Computed values

clean and atomically smooth fcc Ir(100) surface, 118 Å² surface supercell; LAK + Boltzmann transport (remark: the same calculation in r2SCAN missed its lab check); diffuseness 1 - p of electron scattering (share of drift momentum lost, 0 if specular) 0.266; added resistivity times thickness per surface of a thick film 2.00 μΩ cm nm; diffuseness 1 - p of electron scattering (share of drift momentum lost, 0 if specular) (before relaxation) 0.286; added resistivity times thickness per surface of a thick film (if it were fully diffuse) 7.51 μΩ cm nm
Ti-terminated L10 TiAl(110) with a flat, clean surface, 1×1 surface unit cell; LAK + Boltzmann transport (remark: the same calculation in r2SCAN missed its lab check on pure metals; a lower electronic state was found but not used); diffuseness 1 - p of electron scattering (share of drift momentum lost, 0 if specular) 0.075; added resistivity times thickness per surface of a thick film (averaged over current directions) 1.24 μΩ cm nm; added resistivity times thickness per surface of a thick film (current along [1-10]) 1.46 μΩ cm nm; added resistivity times thickness per surface of a thick film (current along [001]) 1.01 μΩ cm nm; diffuseness 1 - p of electron scattering (share of drift momentum lost, 0 if specular) (before relaxation) 0.088; added resistivity times thickness per surface of a thick film (if it were fully diffuse) 16.39 μΩ cm nm
fcc Rh(111) with one adsorbed S atom per cell, 100 Å² surface cell; LAK + Boltzmann transport (remark: the same calculation in r2SCAN missed its lab check); diffuseness 1 - p of electron scattering (share of drift momentum lost, 0 if specular) 0.810; added resistivity times thickness per surface of a thick film 4.19 μΩ cm nm; diffuse-scattering cross-section per defect 15.6 Å²; rise in resistivity times thickness over the clean surface's, scaled to one defect per nm² 0.81 μΩ cm nm
fcc Cu(110) roughened by a two-layer-high mound of about one monolayer of its own atoms, 108 Å² surface cell; LAK + Boltzmann transport (remark: the same calculation in r2SCAN missed its lab check); diffuseness 1 - p of electron scattering (share of drift momentum lost, 0 if specular) 0.507; added resistivity times thickness per surface of a thick film (averaged over current directions) 6.68 μΩ cm nm; added resistivity times thickness per surface of a thick film (current along [1-10]) 4.78 μΩ cm nm; added resistivity times thickness per surface of a thick film (current along [001]) 8.61 μΩ cm nm
fcc Al(100) roughened by a half-monolayer strip of its own atoms between two straight steps, neighbouring steps ca. 14.1 Å apart, surface area 80 Å² per cell; PBEsol + Boltzmann transport (remark: the same calculation in r2SCAN missed its lab check); diffuseness 1 - p of electron scattering (share of drift momentum lost, 0 if specular) 0.345; added resistivity times thickness per surface of a thick film (averaged over current directions) 3.65 μΩ cm nm; added resistivity times thickness per surface of a thick film (current along [011], parallel to the steps) 2.70 μΩ cm nm; added resistivity times thickness per surface of a thick film (current along [01-1], across the steps) 4.59 μΩ cm nm
bcc W(110) surface with randomly deposited Cl at a coverage of 4.4 atoms/nm² after annealing, configurational average (2 samples), supercell area A = 114 Å²; PBEsol+SOC + Boltzmann transport (remark: the same calculation in r2SCAN missed its lab check); diffuseness 1 - p of electron scattering (share of drift momentum lost, 0 if specular) 0.488; added resistivity times thickness per surface of a thick film (averaged over current directions) 7.69 μΩ cm nm; added resistivity times thickness per surface of a thick film (current along [001]) 7.90 μΩ cm nm; added resistivity times thickness per surface of a thick film (current along [1-10]) 7.49 μΩ cm nm
Pnma Rh2Si(010) with one adsorbed N atom per cell, 80 Å² surface supercell; PBEsol + Boltzmann transport (remark: the same calculation in r2SCAN missed its lab check on pure metals; a wider cell would probably scatter more); diffuseness 1 - p of electron scattering (share of drift momentum lost, 0 if specular) 0.646; added resistivity times thickness per surface of a thick film (averaged over current directions) 14.68 μΩ cm nm; added resistivity times thickness per surface of a thick film (current along [100]) 19.62 μΩ cm nm; added resistivity times thickness per surface of a thick film (current along [001]) 9.75 μΩ cm nm; diffuse-scattering cross-section per defect 17.1 Å²; rise in resistivity times thickness over the clean surface's, scaled to one defect per nm² 3.88 μΩ cm nm
hcp Ru(10-10) roughened by 0.5 monolayer of its own atoms on random lattice sites, mean of 2 samples, cut with its top layer 0.78 Å above the next, 92 Å² surface cell; LAK + Boltzmann transport (remark: the same calculation in r2SCAN missed its lab check); diffuseness 1 - p of electron scattering (share of drift momentum lost, 0 if specular) 0.829; added resistivity times thickness per surface of a thick film (averaged over current directions) 5.61 μΩ cm nm; added resistivity times thickness per surface of a thick film (current along [1-210]) 7.71 μΩ cm nm; added resistivity times thickness per surface of a thick film (current along [0001]) 3.51 μΩ cm nm
CsCl-structured NiAl(110) with a thin SiC capping layer made by melt-quenching, layer loading 43 atoms per square nanometre, mean of 2 model structures, 93 Å² cell in plane; PBEsol + Boltzmann transport (remark: the same calculation in r2SCAN missed its lab check on pure metals; a learned potential made the layer); diffuseness 1 - p of electron scattering (share of drift momentum lost, 0 if specular) 0.972; added resistivity times thickness per surface of a thick film (averaged over current directions) 13.39 μΩ cm nm; added resistivity times thickness per surface of a thick film (current along [001]) 8.97 μΩ cm nm; added resistivity times thickness per surface of a thick film (current along [1-10]) 17.84 μΩ cm nm
CsCl-type RhAl(110) with an ordered adlayer of one H atom per primitive surface cell, 1×1 surface unit cell; r²SCAN + Boltzmann transport (remark: this method missed its lab check on pure metals; the layer's order was imposed; the layer has no moiré or disorder to scatter from); diffuseness 1 - p of electron scattering (share of drift momentum lost, 0 if specular) 0.103; added resistivity times thickness per surface of a thick film (averaged over current directions) 2.90 μΩ cm nm; added resistivity times thickness per surface of a thick film (current along [001]) 1.44 μΩ cm nm; added resistivity times thickness per surface of a thick film (current along [1-10]) 4.42 μΩ cm nm
silicon-terminated MnP-type PtSi(001) with an atomically flat, uncontaminated surface, surface termination: first layer 0.98 Å above second layer ((Si)), primitive in-plane cell; PBEsol+SOC + Boltzmann transport (remark: the same calculation in r2SCAN missed its lab check on pure metals); diffuseness 1 - p of electron scattering (share of drift momentum lost, 0 if specular) 0.184; added resistivity times thickness per surface of a thick film (averaged over current directions) 4.85 μΩ cm nm; added resistivity times thickness per surface of a thick film (current along [010]) 8.19 μΩ cm nm; added resistivity times thickness per surface of a thick film (current along [100]) 1.55 μΩ cm nm; diffuseness 1 - p of electron scattering (share of drift momentum lost, 0 if specular) (before relaxation) 0.130; added resistivity times thickness per surface of a thick film (if it were fully diffuse) 26.37 μΩ cm nm
Cl adsorbed on Al-terminated NiAl(100) (CsCl structure, one adatom per cell), 131 Å² surface supercell; LAK + Boltzmann transport (remark: the same calculation in r2SCAN missed its lab check on pure metals); diffuseness 1 - p of electron scattering (share of drift momentum lost, 0 if specular) 0.066; added resistivity times thickness per surface of a thick film 0.74 μΩ cm nm; diffuse-scattering cross-section per defect 5.8 Å²; rise in resistivity times thickness over the clean surface's, scaled to one defect per nm² 0.66 μΩ cm nm